Computed values

TiPtYTe₅ (space group P1, #1) by r²SCAN+rVV10 (remark: the magnetic order is undecided) => largest atomic magnetic moment 0.52 μ_B, saturation magnetic polarisation J_s 0.01 T, absolute value of the spin polarization at E_F 38 %
Y₃PrH₆ (space group P3̄m1, #164) by r²SCANh (remark: 4f moments left out; the magnetic order is undecided) => largest atomic magnetic moment 0.10 μ_B
MnLiP (space group P6̄2m, #189) by r²SCAN => largest atomic magnetic moment 4.07 μ_B, saturation magnetic polarisation J_s 0.00 T, energy gain of the FM state over the most stable alternative spin configuration -260 meV per magnetic atom
Au₂O₂F₆ (space group P1̄, #2) by r²SCAN+rVV10 => largest atomic magnetic moment 0.57 μ_B, saturation magnetic polarisation J_s 0.00 T, energy gain of the FM state over the most stable alternative spin configuration -21 meV per magnetic atom
α-Cr₂SrO₄ by r²SCAN+U => largest atomic magnetic moment 2.41 μ_B, saturation magnetic polarisation J_s 0.00 T, energy gain of the FM state over the most stable alternative spin configuration -29 meV per magnetic atom
RhFeO₃ (space group R3m, #160) by r²SCAN+U => largest atomic magnetic moment 3.72 μ_B, saturation magnetic polarisation J_s 0.00 T, energy gain of the FM state over the most stable alternative spin configuration -265 meV per magnetic atom
PdMn₂ (space group Cmcm, #63) by r²SCAN => largest atomic magnetic moment 3.97 μ_B, energy gain of the FM state over the most stable alternative spin configuration -235 meV per magnetic atom
RuNF₂ (space group P2/m, #10) by r²SCAN+rVV10 (remark: the magnetic order is undecided) => largest atomic magnetic moment 0.14 μ_B, saturation magnetic polarisation J_s 0.02 T, absolute value of the spin polarization at E_F 75 %
Sn₃CoSc₅ (space group P6₃/mcm, #193) by r²SCAN => largest atomic magnetic moment 1.36 μ_B, saturation magnetic polarisation J_s 0.05 T, absolute value of the spin polarization at E_F 0.00 %, energy gain of the FM state over the most stable alternative spin configuration 39 meV per magnetic atom
MoVF₈ (space group Amm2, #38) by r²SCAN+U+rVV10 => largest atomic magnetic moment 1.00 μ_B, saturation magnetic polarisation J_s 0.00 T, energy gain of the FM state over the most stable alternative spin configuration -27 meV per magnetic atom
Cu₄TiAs₂P₂ (space group I4/mmm, #139) by r²SCAN+rVV10 (remark: the magnetic order is undecided) => largest atomic magnetic moment 0.32 μ_B, saturation magnetic polarisation J_s 0.00 T, absolute value of the spin polarization at E_F 0.00 %, energy gain of the FM state over the most stable alternative spin configuration -3 meV per magnetic atom
Mo₂BiO₇ (space group P2₁, #4) by r²SCAN+rVV10 => largest atomic magnetic moment 0.23 μ_B, saturation magnetic polarisation J_s 0.00 T, absolute value of the spin polarization at E_F 1 %, energy gain of the FM state over the most stable alternative spin configuration -48 meV per magnetic atom
Co3Rh5 (space group P-6m2) by r²SCAN => largest atomic magnetic moment 2.21 μ_B, saturation magnetic polarisation J_s 0.34 T, absolute value of the spin polarization at E_F 10 %, energy gain of the FM state over the most stable alternative spin configuration -18 meV per magnetic atom
ZnVC (space group C2/m, #12) by r²SCAN (remark: the magnetic order is undecided) => largest atomic magnetic moment 0.14 μ_B, saturation magnetic polarisation J_s 0.00 T, absolute value of the spin polarization at E_F 0.00 %, energy gain of the FM state over the most stable alternative spin configuration 0.0 meV per magnetic atom
KCr2OsO6 (space group P6322) by r²SCAN+U (remark: the magnetic order is undecided) => largest atomic magnetic moment 2.43 μ_B, saturation magnetic polarisation J_s 0.00 T, energy gain of the FM state over the most stable alternative spin configuration -50 meV per magnetic atom
SnMn₂SiO₆ (space group Cmmm, #65) by r²SCAN+U+rVV10 => largest atomic magnetic moment 4.13 μ_B, saturation magnetic polarisation J_s 0.00 T, energy gain of the FM state over the most stable alternative spin configuration -37 meV per magnetic atom
MnW₄Si₂ (space group Cmmm, #65) by r²SCAN => largest atomic magnetic moment 1.93 μ_B, saturation magnetic polarisation J_s 0.00 T, absolute value of the spin polarization at E_F 0.00 %, energy gain of the FM state over the most stable alternative spin configuration -39 meV per magnetic atom
CoY₄Si₂ (space group P3̄, #147) by r²SCAN => largest atomic magnetic moment 1.49 μ_B, saturation magnetic polarisation J_s 0.09 T, absolute value of the spin polarization at E_F 38 %, energy gain of the FM state over the most stable alternative spin configuration 8 meV per magnetic atom
AlNi₂Co₇ (space group P2/m, #10) by r²SCAN => largest atomic magnetic moment 2.06 μ_B, saturation magnetic polarisation J_s 1.49 T, absolute value of the spin polarization at E_F 61 %, energy gain of the FM state over the most stable alternative spin configuration 21 meV per magnetic atom
Ni₃CoScAs₄ (space group Pm, #6) by r²SCAN+rVV10 (remark: the magnetic order is undecided) => largest atomic magnetic moment 0.85 μ_B, saturation magnetic polarisation J_s 0.03 T, absolute value of the spin polarization at E_F 3 %, energy gain of the FM state over the most stable alternative spin configuration 0.0 meV per magnetic atom
Cu₆Mo (space group R3̄, #148) by r²SCAN => largest atomic magnetic moment 0.40 μ_B, saturation magnetic polarisation J_s 0.08 T, absolute value of the spin polarization at E_F 20 %, energy gain of the FM state over the most stable alternative spin configuration 8 meV per magnetic atom
VSnMnO₆ (space group P2₁, #4) by r²SCAN+U+rVV10 (remark: the magnetic order is undecided) => largest atomic magnetic moment 4.01 μ_B, saturation magnetic polarisation J_s 0.12 T, energy gain of the FM state over the most stable alternative spin configuration -5 meV per magnetic atom
Ta₂CoO₇ (space group I4̄m2, #119) by r²SCAN (remark: the magnetic order is undecided) => largest atomic magnetic moment 0.52 μ_B, saturation magnetic polarisation J_s 0.09 T, absolute value of the spin polarization at E_F 82 %, energy gain of the FM state over the most stable alternative spin configuration 0.0 meV per magnetic atom
W₂NiO₇ (space group Pnna, #52) by r²SCAN+U+rVV10 (remark: the magnetic order is undecided) => largest atomic magnetic moment 1.71 μ_B, saturation magnetic polarisation J_s 0.00 T, energy gain of the FM state over the most stable alternative spin configuration 0.0 meV per magnetic atom